Simulation summary

Within PET-OMat-S+D3(BJ) (machine-learned potential), ordered AlP0.6Sb0.4 (I-4m2) is found to have a Voigt–Reuss–Hill shear modulus of 35.08 GPa, a Young's modulus (Voigt–Reuss–Hill average) of 90.41 GPa, an elastic constant C11 of 127.4 GPa, an elastic constant C12 of 30.74 GPa, an elastic constant C13 of 56.34 GPa and an elastic constant C33 of 99.50 GPa.

Within PET-OMat-S (machine-learned potential), ordered In0.5Al0.5N (R-3m) is found to have a Voigt–Reuss–Hill shear modulus of 118.4 GPa and a Young's modulus (Voigt–Reuss–Hill average) of 293.8 GPa.